{"formula": "Ta6W5Sn2", "sg": "P4/mmm", "xc": "DFT-r2SCAN", "volume [Å³/atom]": 18.2}